Calculated properties

[CHGNet 0.3.0 (machine-learned potential)] (0001) rh-In2O3 surface, 7.4 Å film: surface energy per unit area = 0.8 J/m2
[RPBE] (001) Fe4Co surface in C2/m, no. 12, 10.3 Å film (remark: doubtful: it includes the strain energy of another functional's geometry): surface energy per unit area = 3.2 J/m2
[SevenNet-0+D3(BJ) (machine-learned potential)] (110) half-Heusler ScNiSb surface, 4.3 Å film: surface energy per unit area = 1.5 J/m2
[r2SCAN+D3(BJ)] (001) monoclinic Ag2Te surface, 11.6 Å film (remark: doubtful: it includes the strain energy of another functional's geometry): surface energy per unit area = 0.6 J/m2
[PW91] (001) Al2Cu surface in Immm, no. 71, 8.3 Å film (remark: doubtful: it includes the strain energy of another functional's geometry): surface energy per unit area = 0.8 J/m2
[DFT (PBE)] (110) rock-salt MnO surface, 4.7 Å film (remark: not the ground state): surface energy per unit area = 1.1 J/m2
[r2SCAN meta-GGA] (101) Nb4CoSi surface in P4/mcc, no. 124, 5.8 Å film (remark: doubtful: it includes the strain energy of another functional's geometry): surface energy per unit area = 2.6 J/m2
[RPBE] L10 NiFe in P4/mmm, (110) surface, 3.5 Å film (remark: doubtful: it includes the strain energy of another functional's geometry): surface energy per unit area = 2.4 J/m2